Calculated properties

According to the study of adsorption in HSE06 (starting from r²SCAN+rVV10's structures), the (100) surface of PbSc2Se4 [Pnma] has an E_ads(O) from HSE06 of 1.50 eV, an E_ads(S) from HSE06 of 0.50 eV and a HSE06 adsorption energy difference ΔE_O* − ΔE_S* of 1.00 eV. According to the study of adsorption in HSE06 (starting from r²SCAN's structures), rocksalt VC(100) [Fm-3m] has an E_ads(O) from HSE06 of 0.632 eV. According to the study of adsorption in HSE06 (starting from r²SCAN+rVV10's structures), the (100) surface of Mg3ZnTe4 [P-43m] has an E_ads(O) from HSE06 of 0.90 eV, an E_ads(S) from HSE06 of 0.31 eV and a HSE06 adsorption energy difference ΔE_O* − ΔE_S* of 0.59 eV. At the the study of adsorption in HSE06 (starting from r²SCAN's structures) level, Ti6C5(131) [C2/m] shows an E_ads(O) from HSE06 of -2.925 eV. At the the study of adsorption in HSE06 (starting from r²SCAN's structures) level, Hf4TiC5(001) [I4/m] shows an E_ads(O) from HSE06 of 0.062 eV. According to the study of adsorption in HSE06 (starting from r²SCAN+rVV10's structures), Cu2BeSiTe4(102) [I-42m] (remark: at this coverage) has an E_ads(O) from HSE06 of 0.40 eV. At the the study of adsorption in HSE06 (starting from r²SCAN's structures) level, the (31-2) surface of Sc5GeTe4 [C2/m] shows an E_ads(O) from HSE06 of -0.959 eV. At the the study of adsorption in HSE06 (starting from r²SCAN's structures) level, rocksalt ThN(100) (slab: large) shows an E_ads(O) from HSE06 of -1.957 eV.